Simulation summary

[PET-OMAD-S (machine-learned potential)] tetragonal YScN2 in P4/mmm: formation enthalpy = -1.91 eV atom⁻¹
[SCAN] rhombohedral ScInN2 in R-3m, (10-10) facet, thickness t = 4.7 Å: workfunction = 4.57 eV
[PET-MAD-S 1.6 (machine-learned potential)] orthorhombic Ta2VC3 in Immm: formation enthalpy = -0.68 eV atom⁻¹
[DFT (PBEsol)] tetragonal CsMn2P2 in I4/mmm, neutral vacant Mn site, 25 atoms per supercell (remark: doubtful: the run may have ended in a false, metastable or unconverged electronic or spin state): density of electronic states g(E) within roughly 0.4 eV on either side of the Fermi level = 0.638 states/eV per atom, spin polarization around the Fermi energy = -47.08 %, cell spin magnetic moment = 15.89 μ_B, largest on-site spin moment = 1.710 μ_B